Calculated properties

tetragonal BaIr2GaGe (space group I4mm, no. 107) by r2SCAN meta-GGA => ⟨ε_2^inter⟩ (800–2500 nm) 13
orthorhombic SrTe2F11 (space group Ibam, no. 72) by r2SCAN meta-GGA => avg. Bader charge (Sr) 1.78 e, avg. Bader charge (Te) 3.01 e, avg. Bader charge (F) -0.71 e